[DFT-r2SCAN] triclinic sodium hafnium fluoride (Na6HfF12) [No. 2]: E_form = -2.93 eV per atom
[DFT-r2SCAN] Li3MnCr2Se6 [C2/m]: E_form = -1.06 eV per atom